compound; space group; system; theory; remark; result
TlScCdF6; P312; -; r2SCAN; -; harmonic mean of the directional hole effective masses 1.768 m_e
Ti2SSeTe2; P3m1; -; r2SCAN; doubtful: it includes the strain energy of another functional's geometry; E_f -0.95 eV/atom
Hf2PtH2; I4/mmm; -; LDA; -; cell volume per atom 12.0 A^3/atom
ZnGa2GeO6; P-3m1; -; r2SCAN+D3(BJ); -; cell volume per atom 11.0 A^3/atom
V6RuMo; Amm2; -; HSE06; doubtful: it includes the strain energy of another functional's geometry; E_f -0.26 eV/atom
LiCuInAlTe4; I-4; +1% uniaxial strain along [110]; r2SCAN; -; "strain energy 0.472 meV per atom; uniaxial stress σ (positive in tension) 0.496 GPa"
LaCO; C2/m; -; r2SCAN; -; ε_s 14.2
CaFe2Al3; P4/mmm; on the lattice of CaRu2Al3; HSE06; without LO-TO splitting; top zone-centre optical mode 331 cm⁻¹